tetragonal Au4In8TiZr3 [No. 139]; vdW-DF2 (remark: doubtful: it includes the strain energy of another functional's geometry); energy of mixing from TiAuIn2 and ZrAuIn2 in the P4/mmm structure 2.525 meV/atom